## 3R-GaAgO2, -1% biaxial strain parallel to (0001)
r2SCAN results
strain normal to the (0001) plane: 0.355 %

## wurtzite Si0.5Ge0.5 (P63mc, no. 186), -2.4% biaxial strain parallel to (0001)
r2SCAN results
strain normal to the (0001) plane: 0.696 %

## Ge3SeTe2 (P3m1), +2.4% biaxial strain in the (0001) plane
HSE06 results
strain normal to the (0001) plane: -2.477 %

## Zr2N2Se (P63/mmc), +0.5% biaxial strain in the (0001) plane
HSE06 results
strain normal to the (0001) plane: -0.354 %

## 3R-MoSe2 (R3m), +2.4% biaxial strain in the (0001) plane
r2SCAN+D3(BJ) results
strain normal to the (0001) plane: -1.442 %

## rhombohedral ordered Rb0.8K0.2H (R-3m, no. 166), -2% biaxial strain parallel to (0001)
r2SCAN results
strain normal to the (0001) plane: 1.259 %

## B5Bi2As2Sb (R3m), +1% biaxial strain in the (0001) plane
r2SCAN results
strain normal to the (0001) plane: -0.254 %

## trigonal SnSe (P3m1, no. 156), +1.2% biaxial strain parallel to (0001)
r2SCAN+rVV10 results
strain normal to the (0001) plane: -1.471 %